{"compound": "coincidence interface of Ru(0001) with TiN(001)", "system": "16:11 lattice match, 4.3° rotation, strains of 3.1% and -0.2% in TiN", "method": "r²SCAN", "remark": "not checked against measurements; an idealized interface", "work of separation between the interfacial Ru layer and the rest of the Ru [J/m^2]": 4.99}